First-principles data

compound  symmetry  case  method  remark  result
SrSi7N10  Pc, #7  (100) surface plane, terminated by half a plane of Sr over N, from the bulk band edges  r²SCAN  -  ionization energy 5.6 eV
KErW2O8  C2/c, #15  (110) surface plane, terminated by O over 2 O, from the bulk band edges  r²SCAN  4f levels left out  ionization energy 7.3 eV
BaCuScS3  Cmcm, #63  Cu_{i} diffusion, ion charge: 1, path: the easiest  HSE06 on a learned potential's paths  -  activation energy for migration 0.40 eV
Ca2Hf3O8  C2/m, #12  (31-1) surface plane, terminated by O over O and HfO  r²SCAN  -  shift of the outer O atoms toward the vacuum, relative to the slab midplane -0.01 Å
Ag2MgSiTe4  I-42m, #121  vacant Mg site (VMg), at the allowed chemical potentials that minimize its formation energy  r2SCAN+rVV10 with HSE06 band edges  further charges may be stable  E_form (EF at midgap) 0.44 eV
AlN  -  Ga on the Al site neighboring Ti on the Al site (GaAl–TiAl)  PBE0  -  Eb for Ga_{Al}⁰ + Ti_{Al}⁺¹ ⇌ (Ga_{Al}-Ti_{Al})⁺¹ (> 0 is attractive) 0.02 eV; Eb for Ga_{Al}⁰ + Ti_{Al}⁰ ⇌ (Ga_{Al}-Ti_{Al})⁰ (> 0 is attractive) 0.00 eV; Eb for Ga_{Al}⁰ + Ti_{Al}⁻¹ ⇌ (Ga_{Al}-Ti_{Al})⁻¹ (> 0 is attractive) -0.03 eV
In6TeO12  R-3, #148  Sb on the Te site (SbTe), at the allowed chemical potentials that minimize its formation energy  r2SCAN with HSE06 band edges  -  E_form (EF at midgap) 1.31 eV
BaGe2As2  P42mc  As vacancy  HSE  -  donor level (+1/0) above Ev 0.15 eV; donor level (+1/0) below Ec 0.55 eV; acceptor level (0/-1) above Ev 0.29 eV; acceptor level (0/-1) below Ec 0.41 eV